Calculated properties

Al2ZrTi (P4mm) by DFT-HSE06 (remark: without LO-TO splitting) → highest-frequency Γ mode without LO–TO splitting 318 cm^-1
TiAl3-type Pd3In (I4/mmm, tetragonal), biaxial ε_∥ = -1%, (110) plane by PET-OMAD-S (machine-learned potential) (remark: without LO-TO splitting) → highest-frequency Γ mode without LO–TO splitting 207 cm^-1